Simulation summary

Formula	Functional	Remark	Result
amorphous zinc gallium tungsten indium oxide (Zn0.36Ga0.33W0.17In0.14O1.575)	r2SCAN+rVV10	a learned potential made the glass	average Z*(Ga) 2.95 e; average Z*(In) 3.36 e; average Z*(O) -1.98 e; average Z*(W) 5.19 e; average Z*(Zn) 2.20 e
amorphous Ge-S-Se (37 at.% S and 15 at.% Se, balance Ge)	r2SCAN+rVV10	a learned potential made the glass	average Z*(Ge) 2.13 e; average Z*(S) -2.02 e; average Z*(Se) -1.75 e
amorphous Sb40Ge6Te54	r2SCAN+rVV10	a learned potential made the glass	average Z*(Ge) 2.18 e; average Z*(Sb) 2.57 e; average Z*(Te) -2.14 e
amorphous indium tin zinc silicon oxide (In0.54Sn0.24Zn0.14Si0.08O1.59)	r2SCAN+rVV10	a learned potential made the glass	average Z*(In) 3.27 e; average Z*(O) -2.07 e; average Z*(Si) 3.31 e; average Z*(Sn) 3.98 e; average Z*(Zn) 2.16 e
amorphous Sb52Se21Te14S13	r2SCAN+rVV10	a learned potential made the glass	average Z*(S) -2.43 e; average Z*(Sb) 2.15 e; average Z*(Se) -2.42 e; average Z*(Te) -2.10 e
amorphous zinc germanium tungsten aluminum oxide (Zn0.5Ge0.28W0.17Al0.05O1.645)	r2SCAN+rVV10	a learned potential made the glass	average Z*(Al) 3.05 e; average Z*(Ge) 3.42 e; average Z*(O) -1.85 e; average Z*(W) 4.82 e; average Z*(Zn) 2.23 e
amorphous aluminum silicon hafnium zirconium oxide (Al0.39Si0.31Hf0.21Zr0.09O1.805)	r2SCAN+rVV10	a learned potential made the glass	average Z*(Al) 2.87 e; average Z*(Hf) 4.60 e; average Z*(O) -1.97 e; average Z*(Si) 3.37 e; average Z*(Zr) 4.60 e
amorphous aluminum silicon lanthanum oxide (Al0.37Si0.34La0.29O1.67)	r2SCAN+rVV10	a learned potential made the glass	average Z*(Al) 2.76 e; average Z*(La) 3.97 e; average Z*(O) -1.95 e; average Z*(Si) 3.19 e